First-principles data

orthorhombic AuBa (Pnma), (100) slab, thickness t = 16.5 Å | DFT (PBEsol) | ⟨dNN⟩ 3.144 Å | film thickness measured between the outermost atomic centers 15.21 Å | minimum atomic pair distance r_min 3.005 Å